Relaxed structures from a DFT study of Ti on Si's site near the interface of pseudomorphic Si0.75Ge0.25 on Si(001)

They can include metastable forms and reference structures, such as a clean host or a free molecule. Learned potentials proposed many of the starting structures, and made any amorphous part.

A periodic cell (Ge30Si209Ti, charge -4), relaxed in r2SCAN:
240
Lattice="12.174 0 0 0 12.174 0 0 0 32.9198" pbc="T T T"
Si 7.904 0.599 0.69
Si 11.552 1.852 0.696
Si 3.027 3.032 0.716
Si 6.668 4.288 0.693
Ge 10.332 5.471 0.721
Si 1.817 6.68 0.714
Si 5.459 7.926 0.711
Ge 9.11 9.134 0.716
Ge 0.619 10.304 0.695
Si 4.256 11.566 0.72
Ge 12.171 0.021 2.093
Si 3.642 1.214 2.088
Ge 7.295 2.442 2.085
Si 10.95 3.625 2.114
Si 2.389 4.847 2.071
Si 6.089 6.107 2.06
Si 9.73 7.306 2.124
Si 1.211 8.471 2.115
Si 4.839 9.737 2.092
Si 8.454 10.976 2.089
Ge 4.231 5.495 3.445
Si 7.892 6.709 3.443
Si 1.845 0.609 3.474
Si 5.453 1.798 3.463
Si 9.144 3.023 3.487
Si 0.581 4.273 3.468
Si 11.557 7.889 3.482
Si 3.02 9.13 3.469
Si 6.653 10.351 3.464
Ge 10.286 11.565 3.5
Si 6.072 0.003 4.84
Si 3.591 7.316 4.847
Si 7.271 8.514 4.797
Si 10.94 9.703 4.832
Si 2.443 10.964 4.822
Si 9.696 1.231 4.906
Ge 1.179 2.43 4.879
Ge 4.849 3.622 4.883
Ge 8.508 4.874 4.862
Si 12.148 6.072 4.864
Si 7.868 0.621 6.242
Si 1.795 6.68 6.224
Ge 5.46 7.877 6.217
Ge 9.104 9.076 6.219
Ge 0.587 10.368 6.214
Si 4.242 11.606 6.19
Si 11.498 1.829 6.29
Si 3.006 3.043 6.286
Si 6.685 4.247 6.275
Si 10.351 5.464 6.269
Si 12.143 0.02 7.645
Si 3.629 1.206 7.606
Si 7.29 2.429 7.623
Si 2.402 4.873 7.621
Si 6.055 6.042 7.64
Si 9.679 7.245 7.638
Si 1.171 8.501 7.57
Ge 4.868 9.789 7.601
Si 10.909 3.653 7.666
Ge 8.499 10.955 7.652
Si 5.458 1.82 8.949
Si 1.808 0.622 8.984
Si 9.07 3.052 9.045
Si 0.584 4.264 9.001
Si 4.23 5.433 8.99
Si 7.869 6.637 9.01
Ge 11.522 7.919 8.997
Ge 2.971 9.16 8.965
Si 10.349 11.58 9.037
Si 6.675 10.309 9.056
Si 1.235 2.444 10.349
Si 4.852 3.595 10.336
Ge 6.101 0.02 10.381
Si 9.711 1.224 10.385
Si 8.377 4.846 10.439
Si 12.159 6.077 10.375
Ge 3.611 7.296 10.358
Si 10.918 9.758 10.417
Si 2.359 10.982 10.37
Ge 7.222 8.432 10.464
Si 3.035 3.056 11.719
Ge 10.293 5.489 11.736
Si 1.79 6.658 11.747
Si 7.932 0.649 11.797
Ge 11.587 1.81 11.754
Si 6.519 4.303 11.835
Si 9.096 9.152 11.786
Si 0.589 10.33 11.767
Ge 4.21 11.562 11.767
Si 5.382 7.72 11.885
Si 2.798 4.988 13.047
Si 3.635 1.255 13.13
Si 7.328 2.498 13.121
Si 9.716 7.337 13.137
Si 1.25 8.509 13.106
Si 8.519 10.983 13.149
Ge 11.091 3.71 13.202
Ge 4.859 9.672 13.166
Si 0.026 12.139 13.158
Si 5.3 5.785 13.335
Si 1.858 0.584 14.509
Ge 5.492 1.872 14.539
Si 9.147 3.121 14.513
Si 0.909 4.351 14.456
Si 7.906 6.715 14.457
Ge 11.572 7.942 14.516
Si 6.717 10.344 14.528
Si 10.36 11.563 14.504
Si 3.027 9.067 14.565
Ti 5.98 6.031 15.762
Si 3.7 7.212 15.823
Ge 9.753 1.251 15.885
Ge 1.314 2.467 15.888
Si 4.895 3.794 15.852
Si 8.547 4.91 15.905
Ge 0.094 6.068 15.916
Si 7.351 8.55 15.887
Si 10.953 9.777 15.915
Si 2.443 10.93 15.879
Si 6.091 12.154 15.892
Si 7.91 0.576 17.263
Si 11.613 1.861 17.275
Si 3.175 3.071 17.286
Si 10.373 5.467 17.28
Si 1.937 6.734 17.29
Si 5.445 7.996 17.268
Si 9.143 9.135 17.283
Si 0.625 10.364 17.267
Si 4.268 11.553 17.251
Si 6.751 4.195 17.354
Si 0.032 0.02 18.628
Si 3.684 1.212 18.628
Si 10.99 3.659 18.65
Si 2.473 4.876 18.636
Si 6.098 6.075 18.648
Si 9.78 7.307 18.627
Si 1.246 8.533 18.631
Si 8.549 10.955 18.647
Si 7.359 2.381 18.666
Si 4.895 9.774 18.668
Si 1.858 0.615 19.995
Si 5.499 1.823 20.006
Si 9.17 3.043 20.013
Si 0.647 4.27 19.998
Si 4.283 5.482 20.002
Si 7.937 6.709 19.975
Si 11.595 7.923 19.994
Si 3.06 9.139 20.008
Si 6.73 10.363 20.019
Si 10.379 11.582 19.995
Si 8.535 4.88 21.346
Si 6.112 0.009 21.378
Si 9.77 1.219 21.375
Si 1.244 2.439 21.36
Si 4.888 3.657 21.36
Si 0.023 6.093 21.358
Si 3.67 7.308 21.364
Si 7.329 8.524 21.358
Si 10.978 9.746 21.356
Si 2.451 10.964 21.366
Si 7.938 0.615 22.733
Si 11.595 1.831 22.729
Si 3.066 3.043 22.725
Si 6.715 4.264 22.717
Si 10.364 5.485 22.714
Si 1.843 6.7 22.727
Si 5.498 7.916 22.719
Si 9.15 9.138 22.722
Si 0.625 10.351 22.727
Si 4.278 11.57 22.727
Si 0.016 0 24.091
Si 3.663 1.218 24.088
Si 7.321 2.442 24.085
Si 10.972 3.658 24.082
Si 2.447 4.87 24.083
Si 6.098 6.087 24.081
Si 9.755 7.306 24.081
Si 1.227 8.522 24.087
Si 4.883 9.739 24.082
Si 8.537 10.957 24.09
Si 5.491 1.829 25.445
Si 9.146 3.047 25.446
Si 0.62 4.266 25.446
Si 4.272 5.479 25.443
Si 7.926 6.697 25.442
Si 11.575 7.914 25.448
Si 3.054 9.134 25.445
Si 6.706 10.349 25.446
Si 1.839 0.611 25.451
Si 10.361 11.569 25.451
Si 6.091 0 26.808
Si 9.748 1.22 26.811
Si 1.223 2.437 26.808
Si 4.874 3.651 26.806
Si 8.527 4.869 26.807
Si 0.005 6.087 26.81
Si 3.656 7.304 26.803
Si 7.312 8.52 26.806
Si 10.964 9.739 26.809
Si 2.44 10.956 26.809
Si 7.915 0.61 28.168
Si 11.572 1.831 28.172
Si 3.048 3.046 28.169
Si 6.697 4.259 28.168
Si 10.351 5.475 28.169
Si 1.831 6.699 28.168
Si 5.482 7.91 28.164
Si 9.135 9.133 28.169
Si 0.614 10.348 28.17
Si 4.262 11.568 28.172
Si 0.003 0.001 29.531
Si 3.649 1.22 29.535
Si 7.296 2.431 29.532
Si 10.955 3.651 29.54
Si 2.435 4.872 29.53
Si 6.076 6.082 29.528
Si 9.732 7.299 29.526
Si 1.219 8.522 29.533
Si 4.868 9.734 29.524
Si 8.519 10.958 29.532
Si 1.824 0.61 30.898
Si 5.47 1.828 30.903
Si 9.121 3.039 30.894
Si 0.612 4.263 30.895
Si 4.252 5.48 30.901
Si 7.899 6.696 30.885
Si 11.56 7.905 30.882
Si 3.048 9.125 30.894
Si 6.687 10.35 30.889
Si 10.349 11.573 30.888
Si 8.485 4.864 32.24
Si 0.01 6.091 32.248
Si 7.265 8.513 32.244
Si 10.945 9.732 32.221
Si 2.464 10.958 32.243
Si 9.733 1.216 32.261
Si 1.211 2.435 32.258
Si 4.846 3.651 32.267
Si 3.639 7.301 32.27
Si 6.075 12.169 32.261

A periodic cell (Ge30Si209Ti, charge -4), relaxed in r2SCAN:
240
Lattice="12.174 0 0 0 12.174 0 0 0 32.9198" pbc="T T T"
Si 7.914 0.602 0.69
Si 11.561 1.861 0.696
Si 3.033 3.038 0.715
Si 6.676 4.292 0.691
Ge 10.341 5.481 0.715
Si 1.824 6.69 0.715
Si 5.465 7.931 0.711
Ge 9.118 9.139 0.715
Ge 0.623 10.31 0.694
Si 4.263 11.571 0.719
Ge 0.007 0.03 2.09
Si 3.651 1.222 2.084
Ge 7.305 2.449 2.084
Si 10.969 3.642 2.108
Si 2.401 4.857 2.065
Si 6.099 6.115 2.058
Si 9.745 7.315 2.125
Si 1.226 8.484 2.115
Si 4.847 9.745 2.092
Si 8.468 10.982 2.095
Ge 4.24 5.511 3.442
Si 7.903 6.723 3.441
Si 1.854 0.619 3.468
Si 5.46 1.811 3.462
Si 9.16 3.043 3.474
Si 0.598 4.287 3.466
Si 11.573 7.902 3.481
Si 3.03 9.149 3.474
Si 6.661 10.366 3.465
Ge 10.302 11.576 3.503
Si 6.075 0.018 4.843
Si 3.6 7.332 4.848
Si 7.282 8.53 4.794
Si 10.969 9.716 4.833
Si 2.456 10.987 4.83
Si 9.715 1.26 4.889
Ge 1.202 2.442 4.871
Ge 4.858 3.638 4.881
Ge 8.522 4.889 4.853
Si 0.001 6.089 4.863
Si 7.878 0.67 6.217
Si 1.814 6.7 6.239
Ge 5.467 7.902 6.217
Ge 9.121 9.102 6.202
Ge 0.611 10.38 6.234
Si 4.247 11.638 6.208
Si 11.526 1.837 6.274
Si 3.018 3.064 6.289
Si 6.696 4.273 6.267
Si 10.372 5.478 6.252
Si 3.648 1.247 7.629
Si 7.293 2.463 7.625
Si 10.945 3.661 7.64
Si 2.421 4.891 7.63
Si 6.069 6.07 7.631
Si 9.703 7.266 7.612
Si 1.208 8.515 7.604
Ge 4.872 9.81 7.608
Ge 8.531 11.011 7.606
Si 12.158 0.04 7.653
Si 1.816 0.656 8.989
Si 5.465 1.892 8.989
Si 9.115 3.054 9.007
Si 0.602 4.275 8.997
Si 4.255 5.448 8.993
Si 7.896 6.663 8.978
Ge 11.528 7.949 8.995
Ge 3.004 9.176 9.027
Si 6.702 10.408 8.991
Si 10.354 11.601 9.037
Ge 7.335 8.557 10.346
Ge 6.11 0.068 10.382
Si 9.704 1.236 10.391
Si 1.24 2.47 10.363
Si 4.856 3.669 10.403
Si 8.463 4.86 10.368
Si 12.13 6.088 10.354
Ge 3.66 7.269 10.395
Si 10.926 9.786 10.418
Si 2.372 11.03 10.383
Si 1.729 6.652 11.73
Si 7.916 0.672 11.827
Ge 11.58 1.808 11.753
Si 3.001 3.13 11.762
Si 6.661 4.339 11.777
Ge 10.295 5.509 11.761
Si 5.579 7.898 11.797
Si 9.128 9.178 11.814
Si 0.598 10.357 11.755
Ge 4.214 11.646 11.775
Si 1.242 8.552 13.117
Si 3.603 1.324 13.164
Si 7.27 2.523 13.151
Ge 10.955 3.66 13.202
Si 2.522 4.923 13.214
Si 6.006 6.057 13.248
Si 9.689 7.341 13.167
Ge 4.878 9.785 13.189
Si 8.502 10.997 13.176
Si 0.004 12.138 13.167
Ti 3.683 7.139 13.337
Si 1.83 0.588 14.513
Si 9.071 3.102 14.547
Si 0.681 4.264 14.502
Si 7.871 6.716 14.52
Ge 11.58 7.93 14.518
Si 10.348 11.561 14.527
Ge 5.385 2.086 14.593
Si 3.021 9.098 14.62
Si 6.699 10.422 14.591
Si 3.934 6.495 15.753
Si 6.043 0.105 15.913
Ge 9.713 1.236 15.912
Ge 1.25 2.43 15.93
Si 8.499 4.914 15.933
Ge 0.063 6.051 15.942
Si 7.285 8.53 15.914
Si 10.945 9.759 15.92
Si 2.429 10.952 15.902
Si 4.769 4.043 16.039
Si 2.01 6.592 17.227
Si 5.448 7.756 17.189
Si 7.875 0.596 17.305
Si 11.57 1.815 17.312
Si 3.098 3.039 17.345
Si 6.709 4.265 17.335
Si 10.348 5.453 17.291
Si 9.123 9.111 17.269
Si 0.62 10.316 17.274
Si 4.267 11.528 17.268
Si 3.665 1.171 18.65
Si 9.758 7.289 18.638
Si 1.3 8.445 18.566
Si 4.873 9.633 18.556
Si 8.514 10.929 18.635
Si 0.006 12.142 18.643
Si 7.318 2.423 18.663
Si 10.958 3.637 18.666
Si 2.424 4.822 18.709
Si 6.146 6.085 18.692
Si 1.833 0.581 20.007
Si 5.487 1.797 20.01
Si 9.14 3.018 20.025
Si 0.601 4.231 20.046
Si 4.287 5.454 20.013
Si 7.957 6.685 20.039
Si 11.622 7.883 19.953
Si 3.067 9.103 19.975
Si 6.678 10.289 19.96
Si 10.348 11.536 19.996
Si 10.983 9.702 21.337
Si 6.097 12.126 21.34
Si 9.751 1.184 21.371
Si 1.219 2.398 21.382
Si 4.883 3.627 21.372
Si 8.545 4.846 21.385
Si 0.004 6.076 21.372
Si 3.668 7.285 21.359
Si 7.321 8.509 21.37
Si 2.448 10.922 21.351
Si 7.917 0.573 22.715
Si 11.571 1.794 22.74
Si 3.052 3.022 22.729
Si 6.709 4.237 22.733
Si 10.363 5.463 22.742
Si 1.839 6.682 22.723
Si 5.491 7.895 22.724
Si 9.154 9.115 22.717
Si 0.62 10.323 22.716
Si 4.272 11.54 22.713
Si 3.663 1.192 24.082
Si 7.315 2.403 24.082
Si 10.97 3.631 24.093
Si 2.441 4.853 24.084
Si 6.096 6.067 24.088
Si 9.744 7.29 24.091
Si 1.224 8.504 24.086
Si 4.879 9.72 24.083
Si 8.539 10.934 24.086
Si 0.009 12.143 24.09
Si 1.835 0.593 25.445
Si 5.487 1.807 25.444
Si 9.136 3.024 25.446
Si 4.267 5.464 25.445
Si 11.57 7.901 25.449
Si 3.051 9.12 25.445
Si 6.707 10.331 25.443
Si 0.618 4.248 25.452
Si 7.918 6.681 25.45
Si 10.355 11.549 25.454
Si 9.747 1.203 26.81
Si 1.225 2.421 26.81
Si 4.875 3.635 26.803
Si 8.525 4.85 26.804
Si 0.002 6.074 26.811
Si 3.655 7.292 26.805
Si 7.311 8.507 26.808
Si 10.961 9.724 26.813
Si 2.441 10.945 26.809
Si 6.095 12.156 26.805
Si 7.915 0.599 28.167
Si 11.571 1.822 28.172
Si 3.05 3.036 28.17
Si 6.697 4.248 28.167
Si 10.346 5.465 28.168
Si 1.828 6.692 28.169
Si 5.481 7.902 28.165
Si 9.133 9.123 28.173
Si 0.613 10.343 28.171
Si 4.265 11.558 28.171
Si 3.655 1.213 29.535
Si 7.301 2.423 29.533
Si 10.958 3.646 29.539
Si 2.437 4.866 29.527
Si 6.081 6.074 29.529
Si 9.734 7.291 29.528
Si 1.221 8.519 29.531
Si 4.872 9.728 29.525
Si 8.524 10.952 29.535
Si 0.006 12.17 29.531
Si 1.827 0.61 30.895
Si 5.476 1.826 30.904
Si 9.124 3.038 30.894
Si 0.614 4.263 30.893
Si 4.255 5.479 30.899
Si 7.902 6.693 30.886
Si 11.562 7.906 30.878
Si 3.051 9.125 30.892
Si 6.692 10.348 30.89
Si 10.351 11.572 30.889
Si 8.493 4.864 32.238
Si 0.019 6.097 32.245
Si 7.273 8.513 32.243
Si 10.951 9.732 32.218
Si 2.469 10.961 32.244
Si 9.742 1.218 32.26
Si 1.217 2.438 32.256
Si 4.854 3.652 32.266
Si 3.646 7.304 32.27
Si 6.085 12.169 32.261

A periodic cell (Ge30Si209Ti, charge -4), relaxed in r2SCAN:
240
Lattice="12.174 0 0 0 12.174 0 0 0 32.9198" pbc="T T T"
Si 7.921 0.592 0.697
Si 11.567 1.849 0.704
Si 3.042 3.026 0.718
Si 6.683 4.28 0.698
Ge 10.345 5.467 0.727
Si 1.831 6.679 0.718
Si 5.474 7.92 0.713
Ge 9.125 9.128 0.723
Ge 0.632 10.303 0.7
Si 4.274 11.559 0.722
Ge 0.019 0.018 2.101
Si 3.663 1.207 2.091
Ge 7.314 2.434 2.094
Si 10.971 3.622 2.122
Si 2.409 4.842 2.07
Si 6.109 6.1 2.064
Si 9.754 7.3 2.134
Si 1.233 8.471 2.121
Si 4.861 9.73 2.097
Si 8.479 10.969 2.102
Ge 4.253 5.485 3.449
Si 7.914 6.697 3.449
Si 1.873 0.597 3.483
Si 5.475 1.783 3.476
Si 9.166 3.01 3.496
Si 0.607 4.265 3.472
Si 11.585 7.88 3.491
Si 3.045 9.124 3.478
Si 6.678 10.338 3.475
Ge 10.315 11.552 3.514
Si 7.3 8.5 4.807
Si 10.984 9.691 4.848
Si 2.477 10.957 4.842
Si 9.722 1.22 4.916
Ge 1.218 2.422 4.881
Ge 4.873 3.612 4.892
Ge 8.534 4.862 4.868
Si 0.01 6.064 4.874
Si 3.614 7.305 4.855
Si 6.092 12.159 4.856
Si 1.831 6.664 6.245
Ge 5.483 7.864 6.224
Ge 9.143 9.06 6.22
Ge 0.637 10.339 6.243
Si 4.271 11.593 6.226
Si 7.889 0.605 6.253
Si 11.545 1.805 6.282
Si 3.037 3.033 6.304
Si 6.71 4.234 6.283
Si 10.384 5.449 6.268
Si 3.664 1.206 7.637
Si 7.306 2.414 7.638
Si 10.969 3.631 7.647
Si 2.441 4.86 7.646
Si 6.077 6.032 7.648
Si 9.725 7.231 7.639
Si 1.228 8.472 7.614
Ge 4.886 9.758 7.63
Si 0.016 0.004 7.651
Ge 8.528 10.931 7.659
Si 1.841 0.611 9.005
Si 5.481 1.835 9.004
Si 9.139 3.008 9.001
Si 0.62 4.247 9.013
Si 4.269 5.42 9.025
Si 7.902 6.635 8.994
Ge 11.565 7.885 9.019
Ge 3.026 9.102 9.048
Si 10.394 11.546 9.025
Si 6.702 10.286 9.066
Si 8.489 4.823 10.349
Si 9.752 1.184 10.36
Si 1.28 2.444 10.37
Si 4.876 3.62 10.422
Si 0.053 6.054 10.407
Si 10.957 9.734 10.418
Si 2.389 10.966 10.388
Ge 6.119 12.169 10.392
Ge 3.671 7.223 10.478
Ge 7.262 8.411 10.482
Ge 11.61 1.776 11.738
Ge 10.321 5.51 11.72
Si 7.979 0.591 11.775
Si 3.033 3.076 11.803
Si 6.721 4.241 11.771
Si 1.825 6.597 11.849
Si 9.139 9.133 11.789
Si 0.616 10.311 11.773
Ge 4.23 11.544 11.789
Si 5.48 7.684 11.981
Si 3.642 1.243 13.141
Si 7.339 2.408 13.092
Ge 10.893 3.634 13.149
Si 9.718 7.326 13.15
Si 1.279 8.5 13.123
Ge 4.881 9.659 13.205
Si 8.531 10.948 13.156
Si 0.024 12.112 13.157
Si 2.595 4.882 13.259
Si 6.049 5.805 13.408
Si 0.627 4.193 14.405
Si 1.848 0.565 14.49
Ge 5.453 2.017 14.507
Si 9.062 3.073 14.546
Si 7.926 6.701 14.521
Ge 11.59 7.94 14.499
Si 10.359 11.55 14.51
Si 3.034 9.054 14.592
Si 6.709 10.401 14.556
Si 5.005 4.335 15.284
Ti 2.62 4.878 15.845
Si 3.7 7.166 15.831
Si 6.05 0.088 15.875
Ge 9.707 1.219 15.9
Ge 1.212 2.373 15.902
Si 8.569 4.925 15.919
Ge 0.066 6.071 15.917
Si 7.293 8.536 15.894
Si 10.945 9.762 15.915
Si 2.437 10.936 15.877
Si 6.625 4.355 17.103
Si 5.437 7.927 17.234
Si 4.249 11.586 17.238
Si 7.848 0.623 17.28
Si 11.541 1.84 17.301
Si 3.143 3.034 17.278
Si 10.382 5.473 17.294
Si 9.116 9.143 17.262
Si 0.602 10.39 17.253
Si 1.901 6.815 17.373
Si 7.239 2.522 18.533
Si 12.158 0.018 18.643
Si 3.651 1.216 18.637
Si 6.088 6.109 18.585
Si 9.738 7.318 18.626
Si 4.871 9.76 18.601
Si 8.496 10.971 18.628
Si 10.948 3.659 18.661
Si 2.437 4.884 18.658
Si 1.185 8.596 18.67
Si 1.812 0.634 19.996
Si 5.48 1.867 19.973
Si 9.072 3.071 19.954
Si 0.604 4.283 20.005
Si 4.271 5.512 19.973
Si 7.894 6.713 19.974
Si 11.542 7.932 20.01
Si 3.054 9.165 19.991
Si 6.676 10.366 19.99
Si 10.324 11.58 19.993
Si 6.088 0.032 21.339
Si 9.707 1.248 21.333
Si 4.864 3.684 21.343
Si 8.506 4.892 21.343
Si 3.657 7.325 21.344
Si 7.295 8.538 21.348
Si 1.208 2.456 21.36
Si 12.165 6.107 21.363
Si 10.934 9.762 21.366
Si 2.434 10.983 21.356
Si 7.904 0.628 22.716
Si 11.543 1.846 22.704
Si 3.042 3.066 22.711
Si 6.687 4.281 22.714
Si 10.332 5.494 22.714
Si 1.828 6.719 22.709
Si 5.472 7.936 22.717
Si 9.111 9.146 22.724
Si 0.602 10.368 22.712
Si 4.263 11.597 22.709
Si 12.158 0.021 24.073
Si 3.65 1.24 24.076
Si 7.3 2.454 24.077
Si 10.945 3.668 24.077
Si 2.432 4.89 24.075
Si 6.081 6.106 24.077
Si 9.726 7.318 24.081
Si 1.213 8.54 24.075
Si 4.872 9.765 24.072
Si 8.512 10.976 24.081
Si 1.819 0.627 25.433
Si 5.476 1.841 25.441
Si 9.124 3.056 25.442
Si 0.605 4.276 25.435
Si 4.258 5.493 25.439
Si 7.905 6.707 25.445
Si 11.559 7.926 25.439
Si 3.043 9.151 25.433
Si 6.689 10.366 25.444
Si 10.341 11.579 25.443
Si 6.085 0.014 26.806
Si 9.735 1.23 26.808
Si 1.214 2.451 26.801
Si 4.869 3.665 26.801
Si 8.515 4.878 26.807
Si 12.168 6.098 26.802
Si 3.65 7.321 26.795
Si 7.302 8.534 26.803
Si 10.951 9.75 26.804
Si 2.431 10.974 26.797
Si 7.909 0.618 28.17
Si 11.565 1.838 28.169
Si 3.045 3.053 28.164
Si 6.691 4.265 28.171
Si 10.343 5.482 28.167
Si 1.827 6.707 28.161
Si 5.477 7.919 28.162
Si 9.127 9.139 28.17
Si 0.608 10.357 28.163
Si 4.257 11.576 28.166
Si 0.003 0.008 29.528
Si 3.652 1.227 29.533
Si 7.301 2.438 29.535
Si 10.956 3.659 29.538
Si 2.436 4.88 29.526
Si 6.079 6.09 29.529
Si 9.733 7.306 29.526
Si 1.219 8.53 29.528
Si 4.871 9.743 29.522
Si 8.521 10.966 29.533
Si 1.829 0.611 30.897
Si 5.478 1.828 30.904
Si 9.126 3.041 30.897
Si 0.617 4.266 30.894
Si 4.258 5.48 30.901
Si 7.904 6.697 30.887
Si 11.564 7.908 30.882
Si 3.053 9.127 30.891
Si 6.693 10.351 30.89
Si 10.352 11.575 30.89
Si 8.496 4.865 32.244
Si 7.278 8.514 32.246
Si 10.955 9.734 32.225
Si 2.474 10.96 32.246
Si 9.746 1.218 32.266
Si 1.22 2.437 32.26
Si 4.859 3.651 32.268
Si 0.019 6.094 32.253
Si 3.65 7.303 32.271
Si 6.09 12.17 32.263
